Simulation summary

- Al single atom + V_S(top) + V_S(bottom), same column, in free-standing 1H-MoS2 monolayer, activated state for permeation through the membrane: r2SCAN+rVV10 vertical distance from the sheet midplane 1.27 Å, Q_B(Al) 1.33 e, Hirshfeld spin moment of Al 0.01 Bohr magnetons, total magnetisation 1 Bohr magnetons, d_min(Al–S) 2.37 Å, d_min(Al–Mo) 2.47 Å
- adsorbed tungsten cluster of 4 atoms on clean TaC(100), most favorable adsorption geometry found, cluster unreacted with the surface: PBEsol (remark: the same calculation in r2SCAN+rVV10 missed its lab check) E_b = [n E_adatom/slab − E_cluster/slab − (n − 1) E_slab]/n 2.16 eV, adatom detachment energy (one atom, final state an isolated adatom) 3.82 eV, ΔE per atom relative to bulk metal 1.85 eV, cohesive energy per atom of the adsorbed cluster, including its bonding to the surface, vs. free atoms (positive = bound) 7.29 eV, energy required to break up into separate 2- and 2-atom clusters on the surface 3.44 eV
- quartz (SiO2) [P3221], Ir_Si, charge 0, spin 3/2, about C1 symmetry, nucleus: Si with 4 O at 1.61 to 1.62 Å, 3.18 Å from the atom with the most spin: HSE06 (remark: the isotropic part lacks core polarization) ²⁹Si HFC A_xx (principal value of smallest magnitude) -1.87 MHz, median-magnitude eigenvalue of A(²⁹Si) -2.26 MHz, largest-magnitude principal value of the ²⁹Si hyperfine tensor -4.37 MHz
- wurtzite-structure AlN containing 8.33 at.% lithium and 8.33 at.% tantalum relative to total cations, zero stress, single Al40Li4Ta4N48 SQS, monodomain state: r2SCAN (remark: not checked against measurements) piezoelectric modulus e33 2.07 C/m², piezoelectric modulus e31 -0.61 C/m², piezoelectric modulus e15 -0.24 C/m², effective piezoelectric stress coefficient e31,f of a clamped film -1.50 C/m²
- cubic BN, Si_B–V_B complex, in the lowest-lying minimum on its diffusion path: PBEsol (remark: not checked against measurements) algebraically smallest eigenvalue of P_ij, the elastic dipole tensor, in the -2 charge state with E_F at the valence-band edge (positive if the crystal expands) 15.6 eV, P_2 (principal elastic dipole components ordered P_1 ≤ P_2 ≤ P_3, positive = expansive), q = -2, E_F = E_VBM 22.7 eV, largest eigenvalue of the defect force-dipole tensor at charge -2, with the Fermi level at the valence band edge (positive when the defect expands the lattice) 25.9 eV
- amorphous SiBCN with 8% H (modelled as Si28B24N54C8H10), one NH3 molecule, at one cell's bottleneck, in a ring of 6 Si, 3 B, 2 C and 7 N atoms, centred 1.44 Å from the nearest atom of the undisturbed glass, closest contact N to H 1.99 Å: r2SCAN on r2SCAN+rVV10 geometries (remark: not checked against measurements; the glass is a bond-switching model; for the intact gas, which may also react with the glass; counted from a lower form of the glass) energy barrier for diffusion along the easiest path through the glass (highest point minus lowest-energy site) 3.12 eV
- F_O defect in a-In-Ga-Zn-O with a cation ratio of In:Ga:Zn = 1:1:4, site: O, original coordination: 4 Zn (1.99, 2.03, 2.04, 2.09 Å): DD-PBE0 (remark: a learned potential made the glass; not checked against measurements; one site in one model) E_c − ε(+1/-1) -0.36 eV
- amorphous SiOCN network in which 11% of the atoms are hydrogen (simulation cell Si40O40N18C10H14), reaction Si-C + H2 → Si-H + H-C of one molecule with one Si-C bond, at one 1.93 Å bond picked as typical, with the attacked Si bonded to 1 O, 1 N and 2 C, and the leaving C to 4 Si at angles of 102°, 107° and 113° to the bond: r2SCAN on r2SCAN+rVV10 geometries (remark: not checked against measurements; the glass is a bond-switching model) relative energy ΔE of the reactant complex (free gas + empty glass = 0) 1.90 eV
- NH2(ads) → NH(ads) + H(ads) on Mo(110) with a preadsorbed NH density of 12.5 nm⁻², cell cross-section 1.12 nm^2: RPBE//rev-vdW-DF2 (remark: the barrier may be too high, as the path starts above the reactants' lowest state) forward barrier E_a,fwd, referenced to the adsorbed reactant 1.17 eV, ΔE_TS relative to the clean surface (gas-phase reference for both) 1.36 eV
- tetragonal (P42/nmc) Hf0.5Zr0.5O2 with Ta on 6.25% of the cation sites and N on 3.12% of the anion sites, stress-free, one quasi-random Hf15Zr15Ta2O62N2 cell: r2SCAN (remark: not checked against measurements; the tetragonal cell is distorted, and is tetragonal only on average; the cell is held, and may deform if free) ε_∞ (mean) 5.00
- Ca-doped m-HfO2 (P21/c), 3.12 cat% Ca, with 1.56% compensating O vacancies, polar-phase (001) in-plane lattice, ε_∥ = +1%, this phase in its lowest-energy epitaxial orientation, single quasirandom Hf31CaO63 supercell: r2SCAN+rVV10 average Bader charge of Ca 1.57 e, average Bader charge of Hf 2.72 e, average Bader charge of O -1.36 e
- AlN, O_N–O_N complex, charge 0, atom: Al with 1 O at 1.80 Å, 2 N at 1.89 to 1.90 Å and 1 Al at 2.56 Å, 1.8 Å from the defect: HSE06 ΔSCF on r2SCAN geometries (remark: such values missed their lab check, which had only other elements) Al 2p core-level shift (CLS) referenced to the ideal bulk crystal -0.33 eV
- single gas-phase pair of neutral In and Pb atoms, putative electronic ground state: scalar-relativistic r2SCAN energy of the next electron configuration found above the lowest at 0.4 Å separation 0.62 eV, energy of the next electron configuration found above the lowest at 0.45 Å separation 0.17 eV, energy of the next electron configuration found above the lowest at 0.5 Å separation 0.59 eV, energy of the next electron configuration found above the lowest at 0.6 Å separation 0.43 eV, energy of the next electron configuration found above the lowest at 0.7 Å separation 0.95 eV, energy of the next electron configuration found above the lowest at 0.8 Å separation 0.07 eV
- gaseous La(iPr-fmd)3, iPr-fmd: N,N'-diisopropylformamidinato: PBE0-D3(BJ) La-N bond distance, center to ligand 2.512 Å, intrinsic atomic orbital (IAO) charge of the central La atom 1.24 e, q(La) of the central atom from Bader analysis 2.21 e
- amorphous In-Ga-Zn oxide (In:Ga:Zn = 3:1:1), In atom (bonded to 6 O at 2.11 to 2.37 Å), defect-free, quenched sample 3: r2SCAN with semicore states (remark: such values missed their lab check, which had only other elements; a learned potential made the glass) quadrupole coupling constant C_Q of ¹¹⁵In 235 MHz
- isolated Al adatom on H-terminated Si(100)-(2×1) (one H per dimer atom), surface reaction allowed: rev-vdW-DF2 (remark: the same calculation in r2SCAN+rVV10 missed its lab check; it reacts with the surface, and a lower structure may well be missing) energy gain on adsorption of an isolated atom, E(slab) + E(free atom) − E(adatom/slab) 1.20 eV
- acac* → CH3C(O)CHC(CH2)O* + H* on the Rh(111) surface, acac: acetylacetonate: r2SCAN+rVV10//rev-vdW-DF2 (remark: the same calculation in rev-vdW-DF2 missed its lab check; the slab's lower magnetic state isn't used) forward barrier E_a,fwd, referenced to the adsorbed reactant 0.32 eV
- cubic BAs, O_As, charge state -1, 2 unpaired electrons, off-center O, free-carrier scattering neglected, defect concentration 1 × 10²⁰ cm⁻³, 300 K, RTA: HSE06 (partly with r2SCAN force constants) + T-matrix and Boltzmann transport (remark: the same calculation in r2SCAN missed its lab check on dopants that give free carriers; leaves out scattering by the defect's spin or reorientation; from a small supercell, whose images affect the defect strongly) phonon frequency at 50% thermal conductivity accumulation 2.1 THz, mean free path below which phonons carry 50% of the heat 550 nm
- Al2O3 [R-3c], corundum-type structure, in biaxial tension in (11-20), equal strains in the plane, free along its normal: r2SCAN lowest Christoffel eigenvalue ρv² over all propagation directions (6% biaxial strain) 58.2 GPa, lowest Christoffel eigenvalue ρv² over all propagation directions (8% biaxial strain) 16.2 GPa
- a-InGaZnO4 model prepared by cooling at 3 K/ps, In atom (neighbours O at 2.07, 2.09, 2.12 and 2.26 Å; nearest metal Ga at 2.81 Å; 2.02 Å from the defect) at an O vacancy holding one H (charge 0; as H on metal; the missing O was bonded to 2 In, 1 Ga and 1 Zn; nearest metals Zn at 1.9 Å, Ga at 1.9 Å, In at 2.0 Å, In at 2.4 Å and Zn at 3.2 Å): r2SCAN (remark: a learned potential made the glass; it may ionize in a larger cell; this form is never the stable one in HSE06) site-projected s spin magnetisation (PAW sphere) 0.049 electrons, n_p↑ − n_p↓ within the atomic PAW sphere 0.051 electrons, d-orbital spin population in the atom's PAW sphere 0.015 electrons
- gas-phase reaction Hf(NEt2)(OMe)3 → HfH(OMe)3 + EtN=CHMe: ωB97M-V//PBE0-D3(BJ) (remark: not checked against measurements; the saddle lies below the separated products) one-step activation enthalpy at 298 K 159.7 kJ/mol, Gibbs free energy of activation at 298 K and 1 bar (one step) 167 kJ/mol, Gibbs free energy of activation at 500 K and 1 bar (one step) 169 kJ/mol, Gibbs free energy of activation at 700 K and 1 bar (one step) 171 kJ/mol
- amorphous HfO2 with 6.7 OH per nm², inhibitor layer of aniline (bound by aniline + OH* → C6H6N* + H2O), 1.19 nm² cell, 0.8 molecules per nm²: r2SCAN+rVV10 (remark: one patch of a glass that a learned potential made) θ_vdW 0.27, maximum pinhole diameter 7.9 Å, mean height of the topmost atoms of the molecules above the surface 3.0 Å
- gas-phase reaction e + BCl2(O2CH) → BCl2 + O2CH⁺ + 2e with rearrangement of the cation: CCSD(T)//ωB97X-D3(BJ) (remark: not checked against measurements) thermochemical threshold E_th(0 K) 13.13 eV
- CH3N adsorbed on Al/Ni-terminated NiAl(110): r2SCAN+rVV10//rev-vdW-DF2 (remark: the same calculation in rev-vdW-DF2 missed its lab check) formation energy relative to CH4(g), NH3(g) and H2(g) 0.63 eV